The (11-20) surface of LaCo2 [P6/mmm] (9.7 Å film) was studied in PBEsol, where its average DOS within approximately ±0.2 eV of the Fermi level equals 1.218 states/eV per atom, its spin polarization P close to the Fermi level equals -50.42 % and its maximum site-projected spin moment equals 1.179 μ_B.
Within r2SCAN, the (110) surface of ScRu2Bi [Fm-3m] (4.5 Å film) is found to have an average DOS within approximately ±0.2 eV of the Fermi level of 0.788 states/eV per atom.
Within HSE06, Ta8Pd [I4/mmm] is found to have an average DOS within approximately ±0.2 eV of the Fermi level of 0.566 states/eV per atom.
Within PBEsol, a (100) film of Ti2Al3 (about 8 Å thick ({110} on the underlying cubic axes), with Si for the outermost Al) is found to have an average DOS within approximately ±0.2 eV of the Fermi level of 0.859 states/eV per atom.
Within PBEsol, a slab model of the (11-20) surface of Mn3N (about 8 Å thick, with Fe for the outermost Mn) is found to have an average DOS within approximately ±0.2 eV of the Fermi level of 0.978 states/eV per atom, a spin polarization P close to the Fermi level of -11.59 % and a maximum site-projected spin moment of 2.515 μ_B.
The (11-20) surface of WMo3Ru4 [P-6m2] (5.5 Å film) was studied in HSE06, where its average DOS within approximately ±0.2 eV of the Fermi level equals 0.712 states/eV per atom.
Within MS-PBEl, Pt5Ag [P4/mmm] is found to have an average DOS within approximately ±0.2 eV of the Fermi level of 1.392 states/eV per atom.
Within r2SCAN+SOC, the (001) surface of Sr4IrPd [C2/c] (9.6 Å film) is found to have an average DOS within approximately ±0.2 eV of the Fermi level of 0.664 states/eV per atom.
Within r2SCAN, ZrPd4Al3 [R-3m] is found to have an average DOS within approximately ±0.2 eV of the Fermi level of 0.540 states/eV per atom.
RhPt3 [R-3m] was studied in PBEsol, where its average DOS within approximately ±0.2 eV of the Fermi level equals 1.782 states/eV per atom and its mean Fermi speed equals 3.709 10⁵ m/s.
The (100) surface of Zr2ZnN [Cmcm] (8.1 Å film) was studied in PBEsol, where its average DOS within approximately ±0.2 eV of the Fermi level equals 0.643 states/eV per atom.
Within r2SCAN+SOC, the (110) surface of MnP-type PdGe [Pnma] (9.1 Å film) is found to have an average DOS within approximately ±0.2 eV of the Fermi level of 0.329 states/eV per atom.
Within r2SCAN, the (010) surface of HfTa5Mn6 [Cmmm] (19.4 Å film) is found to have an average DOS within approximately ±0.2 eV of the Fermi level of 0.448 states/eV per atom, a spin polarization P close to the Fermi level of -35.79 % and a maximum site-projected spin moment of 2.769 μ_B.
A slab model of the (010) surface of Ba3SnCl2 (about 10 Å thick (on the ordered crystal's own axes)) was studied in BLYP, where its average DOS within approximately ±0.2 eV of the Fermi level equals 0.321 states/eV per atom.
The (110) surface of Ag8Zn2Ga [C2/m] (7.8 Å film) was studied in r2SCAN+SOC, where its average DOS within approximately ±0.2 eV of the Fermi level equals 0.277 states/eV per atom.
Within PBEsol+D3(BJ), a slab model of the (001) surface of SrMg2Ag (about 13 Å thick, with Cd for the outermost Mg) (remark: doubtful) is found to have an average DOS within approximately ±0.2 eV of the Fermi level of 0.537 states/eV per atom.
Within HSE06+D3(BJ), a two-dimensional crystal of HfTaS2Se2 [Cm] (1 layer) is found to have an average DOS within approximately ±0.2 eV of the Fermi level of 0.312 states/eV per atom.
Within PBEsol, the (100) surface of RhPdAs [P4/nmm] (3.9 Å film) is found to have an average DOS within approximately ±0.2 eV of the Fermi level of 0.474 states/eV per atom.
A (100) film of Zr2PdNi2 (about 10 Å thick (on the ordered crystal's own axes)) was studied in r2SCAN, where its average DOS within approximately ±0.2 eV of the Fermi level equals 0.681 states/eV per atom.
The (001) surface of Ti3Zn2N [P4_132] (5.1 Å film) was studied in HSE06, where its average DOS within approximately ±0.2 eV of the Fermi level equals 0.660 states/eV per atom.
ScZnIn [P63mc] was studied in optB86b-vdW, where its average DOS within approximately ±0.2 eV of the Fermi level equals 0.257 states/eV per atom.
The (11-20) surface of Ba2Pd6CuP [R-3m] (10.2 Å film) was studied in PBEsol, where its average DOS within approximately ±0.2 eV of the Fermi level equals 0.460 states/eV per atom.
The (11-20) surface of Ti2GeN [R-3m] (9.0 Å film) was studied in LDA, where its average DOS within approximately ±0.2 eV of the Fermi level equals 0.744 states/eV per atom.
Within SOGGA, LaRh2Si2N [I4/mmm] is found to have an average DOS within approximately ±0.2 eV of the Fermi level of 0.375 states/eV per atom.